Calculated properties

Ca₃Pt₂Ga₃ (Cmcm, orthorhombic) by r²SCAN → intensity reflection coefficient at 450 nm 47 %, intensity reflection coefficient at 550 nm 49 %, intensity reflection coefficient at 633 nm 52 %, intensity reflection coefficient at 650 nm 53 %